{"formula": "IrNb", "sg": "Pmma", "case": "(001) surface, 9.6 Å film", "xc": "PET-OMAD-S (machine-learned potential)", "surface energy [J/m2]": 2.4}